Calculated properties

| crystal | space group | case | theory | remark | highest phonon wavenumber at q = 0 (without LO–TO splitting) [cm-1] |
|---|---|---|---|---|---|
| Ga2 N4 Zn1 Zr1 | I-4, No. 82 | - | PBEsol0 | without LO-TO splitting | 727 |
| Cd2 Ge1 O4 | I-42m, No. 121 | - | MACE-MPA-0 (machine-learned potential) | without LO-TO splitting | 706 |
| Ni1 Pt5 | P4/mmm, No. 123 | - | r2SCAN | doubtful; without LO-TO splitting | 241 |
| Cu2 Ni2 Ti1 | I4/mmm, No. 139 | cell parameters taken from TiCu$_2$Al$_2$ | MACE-MPA-0 (machine-learned potential) | without LO-TO splitting | 180 |